First-principles data

| Crystal | System | Theory | Remark | Result |
|---|---|---|---|---|
| amorphous SiO2 with 4.1×10¹⁴ OH/cm² | reaction O-H* + Cu(hfac)2 → O-Cu(hfac)* + Hhfac (Cu(hfac)2 = bis(hexafluoroacetylacetonato)copper) at a full inhibitor layer of (dimethylamino)trimethylsilane (bound by SiMe3(NMe2) + H* → SiC3H9* + C2H7N; 2.8 per nm²), less one molecule per cell,, simulation cell cross-section 1.45 nm² | ωB97M-V//r2SCAN+rVV10 | not checked against measurements; an unconfirmed saddle; one patch of a glass that a learned potential made; the slab has a lower form | transition-state energy (relative to the separated reactants) 0.18 eV; activation barrier (from the adsorbed state) 1.20 eV; shift of the transition-state energy by the inhibitor (inhibited less uninhibited surface, each at its best site) 0.54 eV |
| bare Ru(0001) | bis(acetylacetonato)dioxomolybdenum adsorbed, 1.57 nm² cell | transition-state theory on optB88-vdW//r2SCAN+rVV10 | not checked against measurements; a bond of the adsorbed molecule is much longer than in the gas | Arrhenius activation energy of molecular desorption (250 °C) 3.15 eV; log10 of the rate constant of molecular desorption in s⁻¹ (150 °C) -15.5; log10 of the rate constant of molecular desorption in s⁻¹ (250 °C) -8.3; log10 of the rate constant of molecular desorption in s⁻¹ (350 °C) -3.4; log10 of the rate constant of molecular desorption in s⁻¹ (450 °C) 0.0 |
| amorphous HfO2 with 6.7×10¹⁴ OH/cm² | reaction O-H* + Hf(OtBu)4 → O-Hf(OtBu)3* + tBuOH (Hf(OtBu)4 = tetrakis(tert-butoxo)hafnium) at a full inhibitor layer of (dimethylamino)trimethylsilane (bound by SiMe3(NMe2) + H* → SiC3H9* + C2H7N; 2.5 per nm²), simulation cell cross-section 1.19 nm² | HSE06-D3(BJ)//r2SCAN+rVV10 | not checked against measurements; a surface atom is drawn up, over an unknown barrier; an unconfirmed saddle; one patch of a glass that a learned potential made; the top may be a constrained point on the way into the layer | transition-state energy (relative to the separated reactants) 0.54 eV |
| hydroxylated hexagonal La2O3(0001) (10.0 OH/nm²) | reaction Ru(tmm)(CO)3 → RuC7H6O3* (in which the surface's O-H bond parts; Ru(tmm)(CO)3 = tricarbonyl(trimethylenemethane)ruthenium) at a full inhibitor layer of aniline (bound by aniline + OH* → C6H6N* + H2O; 3.3 per nm²), less one molecule per cell,, cell footprint 1.20 nm², gas pressure set to 10 Pa | transition-state theory on HSE06-D3(BJ)//r2SCAN+rVV10 | not checked against measurements; other bonds change too; the slab has a lower form; the surface has many forms, and lower ones may exist; with estimated vibrations | log10 of the reverse rate constant in s⁻¹ (250 °C) 4.0 |
| bare Cu(111) slab | H2O adsorbed on a full inhibitor layer of butyl(dimethylamino)dimethylsilane (bound by SiMe2(nBu)(NMe2) → SiC8H20N* + ½ H2; 1.3 per nm²), simulation cell cross-section 1.48 nm² | rev-vdW-DF2//r2SCAN+rVV10 | r2SCAN+rVV10 missed its lab check on layers' densities and losses | molecular adsorption energy (negative if bound) -0.37 eV |
| hydroxylated monoclinic ZrO2 (-111) surface with a bridging OH density of 4.5 nm⁻² | MoO2Cl2 adsorbed on a full inhibitor layer of butanethiol (bound by BuSH + OH* → C4H9S* + H2O; 3.0 per nm²), simulation cell cross-section 1.33 nm² | transition-state theory on rev-vdW-DF2//r2SCAN+rVV10 | not checked against measurements; with estimated vibrations | Arrhenius activation energy of molecular desorption (400 °C) 1.77 eV; log10 of the rate constant of molecular desorption in s⁻¹ (250 °C) 1.6; log10 of the rate constant of molecular desorption in s⁻¹ (400 °C) 5.4; log10 of the rate constant of molecular desorption in s⁻¹ (550 °C) 7.8 |
| amorphous Si2N2O with 1.7 NH2, 3.4 OH and 3.4 NH per nm² | reaction N-H* + MoCl5 → N-MoCl4* + HCl, 1.18 nm² cell, gas at 10 Pa | transition-state theory on optB88-vdW//r2SCAN+rVV10 | r2SCAN+rVV10 missed its lab check on sticking probabilities; includes a surface proton's move; its edge-sharing tetrahedra may be unusually reactive; one patch of a glass that a learned potential made; the adsorbed by-product has given its proton to another atom; the slab has a lower form; with estimated vibrations | log10 of the net rate per site in s⁻¹, ignoring competing reactions (150 °C) 2.7; log10 of the net rate per site in s⁻¹, ignoring competing reactions (250 °C) 3.2; log10 of the net rate per site in s⁻¹, ignoring competing reactions (350 °C) 2.4; log10 of the net rate per site in s⁻¹, ignoring competing reactions (450 °C) 1.9 |
| bare W(110) slab | reaction AlEt3 → C6H14Al* + H* (by C-H scission; AlEt3 = triethylaluminium) at a full inhibitor layer of butanethiol (bound by BuSH → C4H9S* + ½ H2; 6.1 per nm²), cell footprint 1.48 nm², gas pressure set to 10 Pa | transition-state theory on rev-vdW-DF2//r2SCAN+rVV10 | not checked against measurements; from a constrained structure, not a true saddle; the final products' energy is unknown; with estimated vibrations | log10 of the net rate per site in s⁻¹, ignoring competing reactions (150 °C) -43.8; log10 of the net rate per site in s⁻¹, ignoring competing reactions (250 °C) -36.1; log10 of the net rate per site in s⁻¹, ignoring competing reactions (350 °C) -30.8 |
| a-MoO3 surface (4.1 OH nm⁻²) representing the native oxide of molybdenum | reaction Mo(C6H6)2 → C12H11Mo* + H* (by C-H scission, and then H2O leaves to the gas, taking the surface's OH with it), simulation cell cross-section 1.46 nm² | optB88-vdW//r2SCAN+rVV10 | not checked against measurements; a structure isn't fully relaxed; one patch of a glass that a learned potential made; other bonds change too; the path was followed in a higher electronic state | reaction energy (from the separated reactants to the adsorbed products, with the surface annealed) -1.87 eV; desorption energy of the gaseous product 0.89 eV |
| NH2- and H-passivated Si(100)-(2×1) with one of each on every dimer and the NH2 groups lined up on a single side of the row | reaction N-H* + MoO2Cl2 → N-MoOCl2(OH)*, cell footprint 1.18 nm², gas pressure set to 10 Pa | transition-state theory on HSE06-D3(BJ)//r2SCAN+rVV10 | r2SCAN+rVV10 missed its lab check on sticking probabilities; a spin crossing wasn't calculated; other bonds change too; the product can fall back, so it assumes a further step that takes 1 s; the saddle may be that of another motion | log10 of the net rate per site in s⁻¹, ignoring competing reactions (150 °C) -4.2; log10 of the net rate per site in s⁻¹, ignoring competing reactions (250 °C) -3.4; log10 of the net rate per site in s⁻¹, ignoring competing reactions (350 °C) -2.8; log10 of the net rate per site in s⁻¹, ignoring competing reactions (450 °C) -2.4 |
| bare Ir(111) slab | tetrakis(dimethylamido)hafnium adsorbed on a full inhibitor layer of aniline (bound by aniline → aniline*; 1.3 per nm²), less one molecule per cell,, simulation cell cross-section 1.59 nm² | transition-state theory on r2SCAN+rVV10 | not checked against measurements; with estimated vibrations | Arrhenius activation energy of molecular desorption (250 °C) 3.31 eV; log10 of the prefactor of molecular desorption in s⁻¹ (250 °C) 24.5; log10 of the rate constant of molecular desorption in s⁻¹ (150 °C) -14.9; log10 of the rate constant of molecular desorption in s⁻¹ (250 °C) -7.3; log10 of the rate constant of molecular desorption in s⁻¹ (350 °C) -2.3 |
| amorphous WO3 with 4.1 OH per nm² (a model of tungsten's native oxide) | MoO2Cl2 adsorbed on a full inhibitor layer of 3-hexyne (bound by hexyne + H* → C6H11*; 2.7 per nm²), less one molecule per cell,, 1.46 nm² cell | r2SCAN+rVV10 | not checked against measurements; one patch of a glass that a learned potential made | molecular adsorption energy (negative if bound) -0.64 eV |